| compound | symmetry | method | remark | result |
|---|---|---|---|---|
| In3SbP3As | #38 | GAM | doubtful: it relaxed to a cell whose proportions differ from the given one's by over 8% | mean atomic volume 28.0 Å³/atom |
| MgIrRhAl | #216 | MACE-MPA-0 (machine-learned potential) | - | isotropic aggregate VP 5.462 km/s; S-wave velocity of the polycrystalline material 3.075 km/s; Debye temperature derived from elastic moduli 419.4 K |